optB88-vdW//rev-vdW-DF2 predicts that Si₂H₆ adsorbed on the Mo (321) facet (remark: the same calculation in rev-vdW-DF2 missed its lab check on binding energies; some starts fell apart, so it may be short-lived) has a harmonic free energy of adsorption at 10 Pa (200 °C) of -1.36 eV, a harmonic free energy of adsorption at 10 Pa (300 °C) of -1.10 eV and a harmonic free energy of adsorption at 10 Pa (400 °C) of -0.85 eV.
rev-vdW-DF2 predicts that Al(hfac)(CH3)2 adsorbed on Al-terminated θ-CuAl2(001) (hfac: hexafluoroacetylacetonate) (remark: this method missed its lab check on binding energies) has a harmonic free energy of adsorption at 10 Pa (200 °C) of -0.92 eV, a harmonic free energy of adsorption at 10 Pa (300 °C) of -0.59 eV and a harmonic free energy of adsorption at 10 Pa (400 °C) of -0.26 eV.
rev-vdW-DF2 predicts that Al(CH3CH(CH2)CH3)Cl2 adsorbed on Al/Rh-terminated RhAl(110) (remark: this method missed its lab check on binding energies) has a harmonic free energy of adsorption at 10 Pa (200 °C) of -0.66 eV, a harmonic free energy of adsorption at 10 Pa (300 °C) of -0.38 eV and a harmonic free energy of adsorption at 10 Pa (400 °C) of -0.10 eV.
rev-vdW-DF2 gives adsorbed AlI on Al/Ir-terminated IrAl(110) (remark: this method missed its lab check on binding energies) a harmonic free energy of adsorption at 10 Pa (200 °C) of -2.14 eV, a harmonic free energy of adsorption at 10 Pa (300 °C) of -1.89 eV and a harmonic free energy of adsorption at 10 Pa (400 °C) of -1.64 eV.
optB88-vdW//rev-vdW-DF2 predicts that adsorbed CH₃ on Co/Si-terminated CoSi(100) (remark: the same calculation in rev-vdW-DF2 missed its lab check on binding energies) has a harmonic free energy of adsorption at 10 Pa (200 °C) of -0.97 eV, a harmonic free energy of adsorption at 10 Pa (300 °C) of -0.72 eV and a harmonic free energy of adsorption at 10 Pa (400 °C) of -0.47 eV.
r2SCAN+rVV10//rev-vdW-DF2 predicts that SiBrI₃ surface species on a NbSi₂(101̄2) slab with silicon termination (remark: the same calculation in rev-vdW-DF2 missed its lab check on binding energies) has a harmonic free energy of adsorption at 10 Pa (200 °C) of 0.54 eV, a harmonic free energy of adsorption at 10 Pa (300 °C) of 0.80 eV and a harmonic free energy of adsorption at 10 Pa (400 °C) of 1.06 eV.
r2SCAN+rVV10//rev-vdW-DF2 gives adsorbed NHCHCHNH on Al/Ni-terminated NiAl(110) (remark: the same calculation in rev-vdW-DF2 missed its lab check on binding energies) a harmonic free energy of adsorption at 10 Pa (200 °C) of -1.14 eV, a harmonic free energy of adsorption at 10 Pa (300 °C) of -0.84 eV and a harmonic free energy of adsorption at 10 Pa (400 °C) of -0.54 eV.
r2SCAN+rVV10//rev-vdW-DF2 gives SiF₂ adsorbed on the NiSi (010) facet terminated by nickel and silicon (b axis shortest, c axis longest) (remark: the same calculation in rev-vdW-DF2 missed its lab check on binding energies; some starts fell apart, so it may be short-lived) a harmonic free energy of adsorption at 10 Pa (200 °C) of -1.41 eV, a harmonic free energy of adsorption at 10 Pa (300 °C) of -1.15 eV and a harmonic free energy of adsorption at 10 Pa (400 °C) of -0.90 eV.
optB88-vdW//rev-vdW-DF2 predicts that CH₃I adsorbed on the Al-terminated (110) surface of γ-TiAl (remark: the same calculation in rev-vdW-DF2 missed its lab check on binding energies) has a harmonic free energy of adsorption at 10 Pa (200 °C) of 0.62 eV, a harmonic free energy of adsorption at 10 Pa (300 °C) of 0.84 eV and a harmonic free energy of adsorption at 10 Pa (400 °C) of 1.05 eV.
rev-vdW-DF2 predicts that ZnF₂ adsorbed on the Rh (111) facet (remark: this method missed its lab check on binding energies; some starts fell apart, so it may be short-lived) has a harmonic free energy of adsorption at 10 Pa (200 °C) of -0.24 eV, a harmonic free energy of adsorption at 10 Pa (300 °C) of -0.03 eV and a harmonic free energy of adsorption at 10 Pa (400 °C) of 0.17 eV.
optB88-vdW//rev-vdW-DF2 predicts that SiF₂ adsorbed on the (131) surface of C54-phase TiSi₂ with mixed Si/Ti termination (lattice parameters a < b < c) (remark: the same calculation in rev-vdW-DF2 missed its lab check on binding energies) has a harmonic free energy of adsorption at 10 Pa (200 °C) of -1.12 eV, a harmonic free energy of adsorption at 10 Pa (300 °C) of -0.86 eV and a harmonic free energy of adsorption at 10 Pa (400 °C) of -0.60 eV.
r2SCAN+rVV10//rev-vdW-DF2 predicts that C₂H₄ surface species on a Mo₃Si(110) slab with silicon termination (remark: the same calculation in rev-vdW-DF2 missed its lab check on binding energies) has a harmonic free energy of adsorption at 10 Pa (200 °C) of 0.35 eV, a harmonic free energy of adsorption at 10 Pa (300 °C) of 0.59 eV and a harmonic free energy of adsorption at 10 Pa (400 °C) of 0.84 eV.
optB88-vdW//rev-vdW-DF2 predicts that RuCl₄ adsorbed on the Ru (0001) facet (remark: the same calculation in rev-vdW-DF2 missed its lab check on binding energies) has a harmonic free energy of adsorption at 10 Pa (200 °C) of -4.60 eV, a harmonic free energy of adsorption at 10 Pa (300 °C) of -4.32 eV and a harmonic free energy of adsorption at 10 Pa (400 °C) of -4.03 eV.
optB88-vdW//rev-vdW-DF2 predicts that BH2Cl adsorbed on Ir(111) (remark: the same calculation in rev-vdW-DF2 missed its lab check on binding energies) has a harmonic free energy of adsorption at 10 Pa (200 °C) of -0.68 eV, a harmonic free energy of adsorption at 10 Pa (300 °C) of -0.43 eV and a harmonic free energy of adsorption at 10 Pa (400 °C) of -0.17 eV.
r2SCAN+rVV10//rev-vdW-DF2 predicts that adsorbed AlI on Al/Sc-terminated Al₃Sc(111) (remark: the same calculation in rev-vdW-DF2 missed its lab check on binding energies) has a harmonic free energy of adsorption at 10 Pa (200 °C) of -1.40 eV, a harmonic free energy of adsorption at 10 Pa (300 °C) of -1.15 eV and a harmonic free energy of adsorption at 10 Pa (400 °C) of -0.91 eV.
rev-vdW-DF2 gives HCN* on the N-terminated ε-TaN(101̄1) surface (remark: this method missed its lab check on binding energies) a harmonic free energy of adsorption at 10 Pa (200 °C) of -2.02 eV, a harmonic free energy of adsorption at 10 Pa (300 °C) of -1.76 eV and a harmonic free energy of adsorption at 10 Pa (400 °C) of -1.50 eV.
rev-vdW-DF2 gives Al(iPr-amd)(C₂H₅)₂* on the mixed Al/Co termination of CoAl(110) (iPr-amd: N,N'-diisopropylacetamidinate) (remark: this method missed its lab check on binding energies; some starts fell apart, so it may be short-lived) a harmonic free energy of adsorption at 10 Pa (200 °C) of 0.24 eV, a harmonic free energy of adsorption at 10 Pa (300 °C) of 0.60 eV and a harmonic free energy of adsorption at 10 Pa (400 °C) of 0.94 eV.
r2SCAN+rVV10//rev-vdW-DF2 gives CH₃CN surface species on a CoSi₂(111) slab with silicon termination (remark: the same calculation in rev-vdW-DF2 missed its lab check on binding energies) a harmonic free energy of adsorption at 10 Pa (200 °C) of -0.21 eV, a harmonic free energy of adsorption at 10 Pa (300 °C) of 0.05 eV and a harmonic free energy of adsorption at 10 Pa (400 °C) of 0.31 eV.
RPBE//rev-vdW-DF2 predicts that EtCpH adsorbed on Ni-terminated δ-Ni2Si(100) (axes b < a < c) (EtCpH: 1-ethylcyclopentadiene) (remark: the same calculation in rev-vdW-DF2 missed its lab check on binding energies) has a harmonic free energy of adsorption at 10 Pa (200 °C) of 0.70 eV, a harmonic free energy of adsorption at 10 Pa (300 °C) of 0.99 eV and a harmonic free energy of adsorption at 10 Pa (400 °C) of 1.28 eV.
rev-vdW-DF2 predicts that CH3Cl adsorbed on Si-terminated tetragonal WSi2(112) (remark: this method missed its lab check on binding energies) has a harmonic free energy of adsorption at 10 Pa (200 °C) of 0.66 eV, a harmonic free energy of adsorption at 10 Pa (300 °C) of 0.85 eV and a harmonic free energy of adsorption at 10 Pa (400 °C) of 1.05 eV.
RPBE//rev-vdW-DF2 predicts that adsorbed TiBr₃ on N/Ti-terminated TiN(100) (remark: the same calculation in rev-vdW-DF2 missed its lab check on binding energies) has a harmonic free energy of adsorption at 10 Pa (200 °C) of -0.38 eV, a harmonic free energy of adsorption at 10 Pa (300 °C) of -0.10 eV and a harmonic free energy of adsorption at 10 Pa (400 °C) of 0.18 eV.
r2SCAN+rVV10//rev-vdW-DF2 gives cyclo[CH2CH2CH2CHCH] adsorbed on Si-terminated ZrSi2(021) (axes c < a < b) (remark: the same calculation in rev-vdW-DF2 missed its lab check on binding energies) a harmonic free energy of adsorption at 10 Pa (200 °C) of -0.13 eV, a harmonic free energy of adsorption at 10 Pa (300 °C) of 0.15 eV and a harmonic free energy of adsorption at 10 Pa (400 °C) of 0.43 eV.
r2SCAN+rVV10//rev-vdW-DF2 predicts that CH₃CH₂I adsorbed on the Co (0001) facet (remark: the same calculation in rev-vdW-DF2 missed its lab check on binding energies) has a harmonic free energy of adsorption at 10 Pa (200 °C) of 0.00 eV, a harmonic free energy of adsorption at 10 Pa (300 °C) of 0.25 eV and a harmonic free energy of adsorption at 10 Pa (400 °C) of 0.49 eV.
rev-vdW-DF2 gives CH₄ adspecies on the Si termination of tetragonal MoSi₂(112) (remark: this method missed its lab check on binding energies) a harmonic free energy of adsorption at 10 Pa (200 °C) of 0.65 eV, a harmonic free energy of adsorption at 10 Pa (300 °C) of 0.80 eV and a harmonic free energy of adsorption at 10 Pa (400 °C) of 0.95 eV.
r2SCAN+rVV10//rev-vdW-DF2 predicts that Al(C₂H₅)₂(CH₃) surface species on an Al₃Ta(110) slab with aluminum termination (remark: the same calculation in rev-vdW-DF2 missed its lab check on binding energies) has a harmonic free energy of adsorption at 10 Pa (200 °C) of 0.00 eV, a harmonic free energy of adsorption at 10 Pa (300 °C) of 0.32 eV and a harmonic free energy of adsorption at 10 Pa (400 °C) of 0.63 eV.
RPBE//rev-vdW-DF2 gives NH₃ surface species on an Al₃Ti(110) slab with aluminum termination (remark: the same calculation in rev-vdW-DF2 missed its lab check on binding energies) a harmonic free energy of adsorption at 10 Pa (200 °C) of 0.56 eV, a harmonic free energy of adsorption at 10 Pa (300 °C) of 0.77 eV and a harmonic free energy of adsorption at 10 Pa (400 °C) of 0.98 eV.
rev-vdW-DF2 gives N₂H₄ adsorbed on the Ni (111) facet (remark: this method missed its lab check on binding energies) a harmonic free energy of adsorption at 10 Pa (200 °C) of 0.00 eV, a harmonic free energy of adsorption at 10 Pa (300 °C) of 0.26 eV and a harmonic free energy of adsorption at 10 Pa (400 °C) of 0.51 eV.
rev-vdW-DF2 predicts that SiF₃I on the silicon-terminated IrSi(011) surface, Miller index referred to axes b < a < c (remark: this method missed its lab check on binding energies) has a harmonic free energy of adsorption at 10 Pa (200 °C) of 0.80 eV, a harmonic free energy of adsorption at 10 Pa (300 °C) of 1.04 eV and a harmonic free energy of adsorption at 10 Pa (400 °C) of 1.28 eV.
rev-vdW-DF2 gives RuF₅ on the Ru/Si-terminated CsCl-type RuSi(110) surface (remark: this method missed its lab check on binding energies; some starts fell apart, so it may be short-lived) a harmonic free energy of adsorption at 10 Pa (200 °C) of -2.93 eV, a harmonic free energy of adsorption at 10 Pa (300 °C) of -2.69 eV and a harmonic free energy of adsorption at 10 Pa (400 °C) of -2.45 eV.
optB88-vdW//rev-vdW-DF2 predicts that SiH₃Cl adsorbed on the W (110) facet (remark: the same calculation in rev-vdW-DF2 missed its lab check on binding energies; some starts fell apart, so it may be short-lived) has a harmonic free energy of adsorption at 10 Pa (200 °C) of -1.32 eV, a harmonic free energy of adsorption at 10 Pa (300 °C) of -1.07 eV and a harmonic free energy of adsorption at 10 Pa (400 °C) of -0.82 eV.